Compound; System; Theory; Remark; Fermi contact term of the ¹¹⁹Sn hyperfine interaction [MHz]; Anisotropic ¹¹⁹Sn hyperfine coupling constant b (A∥ = a + 2b) [MHz]
rutile SnO2; Va_{O} defect, charge +1, spin 1/2, about C2v symmetry, nucleus: Sn with 6 O at 2.05 to 2.09 Å, 3.7 Å from the atom with the most spin, mean of 4 alike; DD-PBE0 on HSE06 geometries; the isotropic part lacks core polarization; -238; -3.43